Calculated properties

| compound | symmetry | functional | result | measured |
|---|---|---|---|---|
| TiPdAs | P-62m | DFT (r2SCAN) | E_form -0.79 eV/atom | - |
| Co₆NiPt | P6̄m2, no. 187 | DFT (r2SCAN) | site magnetic moment (max.) 2.00 μB; magnetisation μ0M 1.54 T; absolute value of the spin polarization at EF 40 %; energy of the lowest non-ferromagnetic order relative to the ferromagnetic state 111 meV per magnetic atom | - |
| Li₂YSi₂ | I4/mmm, no. 139 | DFT-PBE | theoretical density 2.94 g cm⁻³; formation energy ΔEcp relative to the most competing phases 22 meV atom⁻¹; cohesive energy 3.80 eV/atom; density of states at the Fermi level 0.26 per eV per atom | - |
| kesterite copper manganese tin selenide | - | DFT (r2SCAN) | compression modulus 60 GPa | - |
| TaI₃Br₂ | Pmmn, no. 59 | hybrid DFT (HSE06) | calculated energy band gap 2.76 eV | - |
| Dy3Ir3Sb2 | Cmcm | DFT-PBE | volume per atom 21.6 Å³ per atom | - |
| TlCrO2 | R-3m | DFT (r2SCAN) | calculated energy band gap 0.00 eV | - |
| CoICl | Pna2₁, no. 33 | r2SCAN+rVV10 | volume per atom 29.9 Å³ per atom | - |
| KBiTi₂O₆ | I4mm, no. 107 | a switching path (energies and Berry phases in r2SCAN+rVV10) | intrinsic ferroelectric switching field Esw 15.9 MV/cm | - |
| EuSO4 | I41/a | r2SCAN+rVV10 | theoretical density 5.50 g cm⁻³; formation energy ΔEcp relative to the most competing phases 26 meV atom⁻¹; cohesive energy 5.20 eV/atom | EuSO4 (BaSO4 type, Pnma): density 5.409 g/cm³ (X-ray diffraction) |
| tetragonal Rb₂KScF₆ | - | DFT (r2SCAN) | theoretical density 3.38 g cm⁻³; formation energy ΔEcp relative to the most competing phases -14 meV atom⁻¹; cohesive energy 4.73 eV/atom | - |
| EuRhPd | P4122 | DFT (r2SCAN) | compression modulus 119 GPa | - |
| Nb₃Mo | Cmmm, no. 65 | DFT (r2SCAN) | E_form -0.04 eV/atom | - |
| VW₂Mo | Fm3̄m, no. 225 | DFT (r2SCAN) | compression modulus 281 GPa | - |
| CsMnSb₂ | I4/mmm, no. 139 | DFT (r2SCAN) | E_form -0.38 eV/atom | - |
| tetratantalum hafnium pentacarbide (HfTa₄C₅) | I4/m, no. 87 | DFT-PBE | theoretical density 13.98 g cm⁻³; formation energy ΔEcp relative to the most competing phases 1 meV atom⁻¹; cohesive energy 8.50 eV/atom; density of states at the Fermi level 0.30 per eV per atom | - |